First-principles data

Task: estimate the MACE-MPA-0 (machine-learned potential) result for Li3TaS3Te (R3m).
Answer: lowest optical phonon at the zone centre (negative if imaginary) 61.15 cm⁻¹

Q: What does HSE06+D3(BJ) give for C8H18N2Te4 (No. 12) (under 1 GPa)?
A: The lowest optical phonon at the zone centre (negative if imaginary) is -60.24 cm⁻¹.

Task: estimate the HSE12s result for Ti4Si2CN (No. 164).
Answer: lowest optical phonon at the zone centre (negative if imaginary) 127.4 cm⁻¹

Task: estimate the MACE-MPA-0 (machine-learned potential) result for ordered Hf1.5Ti1.5Ir (No. 155) (remark: doubtful: it relaxed to a cell whose proportions differ from the given one's by over 8%).
Answer: lowest optical phonon at the zone centre (negative if imaginary) 31.99 cm⁻¹

Q: What does PET-OMat-S (machine-learned potential) give for RhAg2Cu2Al5 (Cm)?
A: The lowest optical phonon at the zone centre (negative if imaginary) is 72.43 cm⁻¹.

Q: What does SevenNet-0 (machine-learned potential) give for PdCo2AsTe (P21/m)?
A: The lowest optical phonon at the zone centre (negative if imaginary) is 58.61 cm⁻¹.

Task: estimate the CHGNet 0.3.0 (machine-learned potential) result for neptunium (Np) (No. 129) ((001) biaxial strain, ε = +1%) (remark: doubtful: it relaxed to a cell whose proportions differ from the given one's by over 8%).
Answer: lowest optical phonon at the zone centre (negative if imaginary) 22.91 cm⁻¹

Task: estimate the MACE-MPA-0 (machine-learned potential) result for ordered Cd0.75Zn0.25S0.5Te0.5 (No. 160).
Answer: lowest optical phonon at the zone centre (negative if imaginary) 26.68 cm⁻¹

Task: estimate the PET-OMat-S+D3(BJ) (machine-learned potential) result for LiNa2VSe4 (No. 121).
Answer: lowest optical phonon at the zone centre (negative if imaginary) -65.83 cm⁻¹

Task: estimate the GFN1-xTB (tight binding) result for Pb4SnSe2Te3 (No. 107).
Answer: lowest optical phonon at the zone centre (negative if imaginary) -51.48 cm⁻¹

Task: estimate the SevenNet-0 (machine-learned potential) result for W8Al (No. 71).
Answer: lowest optical phonon at the zone centre (negative if imaginary) 55.71 cm⁻¹

Q: What does PET-OMat-S (machine-learned potential) give for Ta7Nb (C2/m)?
A: The lowest optical phonon at the zone centre (negative if imaginary) is 83.90 cm⁻¹.

Q: What does HSE06 give for Hf2AuNiCu2In2 (No. 115)?
A: The lowest optical phonon at the zone centre (negative if imaginary) is 55.12 cm⁻¹.

Task: estimate the PET-MAD-S 1.6 (machine-learned potential) result for Pd4Cu3Ag2 (No. 71).
Answer: lowest optical phonon at the zone centre (negative if imaginary) 95.90 cm⁻¹

Q: What does PBEsol give for V7Fe (No. 139)?
A: The lowest optical phonon at the zone centre (negative if imaginary) is 158.9 cm⁻¹.

Task: estimate the PET-MAD-S 1.6 (machine-learned potential) result for TaPt6Ge (No. 123).
Answer: lowest optical phonon at the zone centre (negative if imaginary) 20.72 cm⁻¹

Q: What does GFN1-xTB (tight binding) give for NbRh7 (No. 225)?
A: The lowest optical phonon at the zone centre (negative if imaginary) is 103.7 cm⁻¹.

Q: What does MACE-MPA-0 (machine-learned potential) give for ordered Cd0.125Zn0.875Te (No. 156)?
A: The lowest optical phonon at the zone centre (negative if imaginary) is 18.36 cm⁻¹.

Task: estimate the HSE06+D3(BJ) result for C6H2F4O2 (No. 14) ((010) biaxial strain, ε = +3%).
Answer: lowest optical phonon at the zone centre (negative if imaginary) 33.97 cm⁻¹

Task: estimate the PET-OMat-S (machine-learned potential) result for Rh3AgCu4 (No. 10).
Answer: lowest optical phonon at the zone centre (negative if imaginary) 80.92 cm⁻¹

Q: What does GFN1-xTB (tight binding) give for NiCu6 (No. 148)?
A: The lowest optical phonon at the zone centre (negative if imaginary) is 87.15 cm⁻¹.

Task: estimate the WC result for LiYNiSn (No. 216).
Answer: lowest optical phonon at the zone centre (negative if imaginary) 144.4 cm⁻¹

Task: estimate the SevenNet-l3i5 (machine-learned potential) result for VCr7 (I4/mmm).
Answer: lowest optical phonon at the zone centre (negative if imaginary) 173.8 cm⁻¹

Q: What does rVV10 give for carbon dioxide-III (+2.25% equibiaxial strain in (010), other strain components zero)?
A: The lowest optical phonon at the zone centre (negative if imaginary) is 47.76 cm⁻¹.